When the (111) surface of YPd3S4 (Pm-3n) is calculated with r2SCAN, the surface energy is 0.84 J/m2.
We ran PBEsol on a (100)-oriented surface of BaAg3Al5 (Cmcm) and found that its surface energy is 0.98 J/m2.
We ran r2SCAN on the (11-20) surface of wurtzite LiBr (P63mc) and found that its surface energy is 0.21 J/m2.
When the (101) surface of TlFeMo2O8 (Pnma) is calculated with r2SCAN+U, the surface energy is 0.23 J/m2.
When a (11-1)-oriented surface of ferrous thiocyanate (C2/m) is calculated with r2SCAN, the surface energy is 0.14 J/m2.
When a (120)-oriented surface of orthorhombic perovskite calcium titanium trioxide is calculated with r2SCAN+rVV10, the surface energy is 1.50 J/m2.
We ran r2SCAN+rVV10 on a (001)-oriented surface of Hf2NbIn (Cmcm) and found that its surface energy is 2.09 J/m2.
We ran r2SCAN on the (10-11) surface of Ca4Au5Ge3 (P-6m2) (remark: perhaps lowered by a distortion) and found that its surface energy is 0.84 J/m2.
When a (131)-oriented surface of CaTi2O4 (Cmcm) is calculated with r2SCAN+rVV10, the surface energy is 1.50 J/m2.
When a (11-20)-oriented surface of LiNbO3-type manganese metatitanate is calculated with r2SCAN+U, the surface energy is 1.31 J/m2.
We ran r2SCAN+rVV10 on a (310)-oriented surface of Hf2Sb3Te (Pnnm) and found that its surface energy is 0.86 J/m2.
When a (10-12)-oriented surface of Sc2HfN3 (P-3m1) is calculated with r2SCAN, the surface energy is 1.52 J/m2.